DFT results

[M11] Ga6Al2P4Sb3As (space group Cm): theoretical energy band gap = 4.93 eV
[DFT-r2SCAN] Cd3ZnS4 (space group Pm): a = 7.064 Å, b = 4.050 Å, cell length c = 13.51 Å
[TM] InGa3N2As2 (space group P3m1), (11-20) surface, 9.1 Å film: electron affinity (EA) = 4.43 eV
[r2SCAN+SOC] Nb3Au2 (space group No. 139), calcium replacing gold, 1 in 10: energy of substitution = 1.22 eV
[mTASK] indium(III) sulfide (In2S3) (space group No. 8), ultrathin sheet, 2 layers (remark: doubtful): average electron effective mass = 0.40 m_e
[DFT-PBEsol] Ta2VO6 (space group No. 136), zirconium replacing tantalum, 1 in 8 (remark: not the ground state): energy of substitution = -2.02 eV
[DFT-r2SCAN] K2Sc2As2O (space group No. 139), strontium replacing potassium, 1 in 10: a = 4.360 Å, cell length c = 16.79 Å, average distance from the dopant site to its 14 nearest neighbors = 3.546 Å, volume change per atom = -0.854 %
[DFT-PBEsol] BaPdSiGe2 (space group No. 107): elastic stiffness coefficient c33 = 134.7 GPa, elastic stiffness coefficient c44 = 53.00 GPa, isotropic Poisson ratio (VRH) = 0.275, longitudinal wave velocity of the polycrystalline aggregate = 4.606 km/s, speed of sound (shear waves, polycrystal) = 2.565 km/s, elastic-constant Debye temperature TD = 311.0 K
[DFT-PBEsol] SrHg2In2 (space group No. 139), (100) slab, 6.9 Å film (remark: doubtful): DOS near EF (about ±0.2 eV) = 0.654 states/eV per atom
[DFT-HSE06] Zr2Sn2S3Se5 (space group P3m1), neutral Sn-on-Se antisite (site 5 of 5), 36-atom cell, from the pure elements (remark: doubtful: it includes the strain energy of another functional's geometry): E_f = 3.95 eV
[DFT-HSE06] TaMoB, film, in (001) orientation,, about 8 Å thick (on the ordered crystal's own axes): E_vac − EF = 3.77 eV
[DFT-HSE06] YZrZn4 (space group No. 216), neutral missing yttrium atom, 24-atom cell: DOS near EF (about ±0.4 eV) = 0.652 states/eV per atom
[DFT (LDA)] Ga4NPAs2 (space group No. 38), neutral missing gallium atom (next to 2 N), 32-atom cell, from the pure elements (remark: doubtful: it includes the strain energy of another functional's geometry): E_f = 2.18 eV
[DFT-PBEsol] Ag6Cu5Al (space group No. 38), neutral missing copper atom (next to 4 Ag, 2 Al and 6 Cu), 36-atom cell, from the pure elements: E_f = 0.92 eV
[DFT-HSE06] CrAlSe3 (space group No. 36): theoretical energy band gap = 1.24 eV
[DFT-PBEsol] Eu3B2O6 (space group No. 167), neutral missing oxygen atom, 44-atom cell, from the pure elements: E_f = 6.12 eV
[SOGGA] RaBiO2I (space group No. 63), tellurium replacing iodine, 1 in 8 (remark: doubtful: differences from other cells or methods may come from unequal k-meshes, smearings or other settings): max. atomic spin moment ms = 0.373 μB
[r2SCAN+rVV10] LiFeAl2O6 (space group No. 12), (010) slab, 12.6 Å film (remark: not the ground state): theoretical energy band gap = 1.15 eV
[DFT-PBEsol] Rh3Co7 (space group No. 38), (110) slab, 7.8 Å film: net magnetic moment μ = 1.46 μB/atom
[HSEsol] Y3Cu4Zn2 (space group C2/m), (010) surface, 8.5 Å film (remark: doubtful: it includes the strain energy of another functional's geometry): surface energy per unit area = 1.31 J/m²
[DFT-r2SCAN] MgCu4P2 (space group P42/mnm), (001) surface, 7.4 Å film: mean nearest-neighbor separation = 2.301 Å, vertical distance between the film's topmost and bottommost nuclei = 5.928 Å, min. internuclear distance = 2.225 Å
[r2SCAN+SOC] Zr4AuN3 (space group No. 194), fluorine replacing nitrogen (site 2 of 2), 1 in 18: DOS near EF (about ±0.4 eV) = 0.389 states/eV per atom
[optPBE-vdW] BaYb2NiO5 (space group No. 71), (100) slab, 3.7 Å film (remark: doubtful: it includes the strain energy of another functional's geometry): surface energy per unit area = 1.17 J/m²
[HSEsol] PdNi4AlP (space group No. 123), cobalt replacing palladium, 1 in 4 (remark: doubtful: the average over energy may be far from the value at the Fermi level itself, and can even change the other way): DOS near EF (about ±0.4 eV) = 0.174 states/eV per atom